TASK predicts that a Ga dangling bond (backed by three N) after Cl addition, near the interface of SiO2 on the polar faces of GaN (interface 1 (SiO2 on Ga-polar GaN(0001)), 0.6 Å into the GaN) (remark: one site in one model; one charge is only metastable; a lower structure may be missing; the passivant doesn't stay bonded at the defect; the defect moves or rebonds away from this site; its depth differs with its charge; the same calculation in HSE06 missed its lab check) has an E(-1/-2) − E_V, with E_V of GaN of 3.91 eV. r²SCAN predicts that an N vacancy with added F near the interface of Si3N4 on the polar faces of GaN (5.1 Å into the amorphous Si3N4 from interface 1, the Ga face, (0001), of GaN against Si3N4) (remark: one site in one model; a metastable level in HSE06; includes a wider rearrangement of the stack; the same calculation in HSE06 missed its lab check) has an E(+1/0) − E_V, with E_V of GaN of 1.86 eV. TASK predicts that an interstitial O atom near the interface of Al2O3 with GaN(0001) (0.1 Å into the amorphous Al2O3 from interface 2, the N face, (000-1), of GaN against Al2O3, bonded to 3 Al at charge 0, bonded to 3 Al at charge -2) (remark: one site in one model; a metastable level in HSE06; includes a wider rearrangement of the stack; the defect moves or rebonds away from this site; not converged with the cell's size; its depth differs with its charge; the same calculation in HSE06 missed its lab check) has an E(0/-1) − E_V, with E_V of GaN of 1.00 eV and an E(-1/-2) − E_V, with E_V of GaN of 0.58 eV. HISS predicts that an O vacancy near the interface of Al2SiO5 on GaN(0001) (5.0 Å into the amorphous Al2SiO5 from interface 1, the Ga face, (0001), of GaN against Al2SiO5, at a site bonded to 2 Al + 1 Si) (remark: one site in one model; a metastable level in HSE06; the same calculation in HSE06 missed its lab check) has an E(+1/0) − E_V, with E_V of GaN of 2.45 eV. HSE06 gives an O vacancy near the interface of HfO2 on GaN(0001) (1.5 Å into the amorphous HfO2 from interface 2, the N face, (000-1), of GaN against HfO2, at a site bonded to 3 Hf) (remark: one site in one model; the defect moves or rebonds away from this site; this method missed its lab check) an E(+1/0) − E_V, with E_V of GaN of 2.21 eV, a CTL (+1/0) depth below the GaN CBM of 1.00 eV, a thermodynamic charge-state transition energy (+1/0) measured from the valence band top of amorphous HfO2 of 2.97 eV and a trap level (+1/0) below E_C of a-HfO2 of 2.58 eV. HISS predicts that gallium vacancy near the heterointerface of pseudomorphic Al0.25Ga0.75N grown on GaN(0001) (6.1 Å into the Al0.25Ga0.75N from interface 2, the N-face (000-1) of GaN against Al0.25Ga0.75N, site bonded to 4 N) (remark: one site in one model; the defect moves or rebonds away from this site; includes a wider rearrangement of the stack; not converged with the cell's size; the same calculation in HSE06 missed its lab check) has an E(+4/+3) − E_V, with E_V of GaN of 0.40 eV and an E(+3/0) − E_V, with E_V of GaN of 0.96 eV. TASK gives gallium vacancy near the heterointerface of pseudomorphic Al0.5Ga0.5N grown on GaN(0001) (interface 1: Ga-polar GaN(0001) against Al0.5Ga0.5N, site 6.2 Å into GaN with 4 N neighbours) (remark: one site in one model; the defect moves or rebonds away from this site; the same calculation in HSE06 missed its lab check) an E(+3/0) − E_V, with E_V of GaN of 0.07 eV.